First-principles data

At the HSE06+SOC level, n-type carriers in Cu2In2Te3S (space group C2) shows a (PF/τ)_max (300 K, abs(S) ≥ 100 μV/K) of 1.2 ×10¹⁰ W/(m K² s) and a (PF/τ)_max (600 K, abs(S) ≥ 100 μV/K) of 4.2 ×10¹⁰ W/(m K² s).
According to HSE06+SOC, holes in the valence band of Cd2Ge2As3P (space group C2) has a peak relaxation-time-normalized power factor at 300 K of 7.2 ×10¹⁰ W/(m K² s), a peak relaxation-time-normalized power factor at 600 K of 26 ×10¹⁰ W/(m K² s) and a peak relaxation-time-normalized power factor at 900 K of 49 ×10¹⁰ W/(m K² s).